Computed values

The (110) surface of Sc2NiIn (P4/mmm) (9.0 Å film) was studied in MACE-MPA-0 (machine-learned potential), where its surface formation energy equals 0.99 J/m2. Mn(Co) in monoclinic Ca₂CoC₂N₂ (C2/c, monoclinic) (substitution level 1/4) was studied in LDA (remark: doubtful: it includes the strain energy of another functional's geometry), where its substitution energy equals -0.58 eV. a tetragonal ordered In₀.₄Al₀.₆Sb(100) slab (I4̄m2, tetragonal) (film 4.5 angstroms in thickness) was studied in MGGAC, where its electron affinity equals 3.64 eV. Within vdW-DF-cx, an orthorhombic Li₃ClI₂(100) slab (Imm2, orthorhombic) (film 8.6 angstroms in thickness) is found to have an electron affinity of 2.17 eV. monoclinic LaTl₅Te₄ (C2/m, monoclinic) was studied in HSE06, where its calculated minimum direct band gap equals 1.712 eV. Within OFR2, cubic LaYAgZn (F4̄3m, cubic) is found to have a mean density of states in a window of roughly ±0.2 eV centred on EF of 0.930 states/eV per atom and an average Fermi velocity of 3.256 10⁵ m/s. Fe(Ru) in monoclinic Sc₃Ru₂Co (C2/m, monoclinic) (substitution level 1/8) was studied in HSE06, where its spin polarization P close to the Fermi level equals -24.19 % and its maximum atom-resolved spin moment equals 3.319 Bohr magnetons. Within LDA, P substituting for B in Ta3B2 (P4/mbm) (1 in 12) (remark: doubtful: it includes the strain energy of another functional's geometry) is found to have a substitution energy of -0.18 eV.